* tetragonal VPd<sub>6</sub>In in P4/mmm, No. 123: r2SCAN meta-GGA first-neighbor distance r(Pd–Pd) 2.72 angstrom, V–Pd nearest-neighbor distance 2.72 angstrom, Pd–In nearest-neighbor distance 2.78 angstrom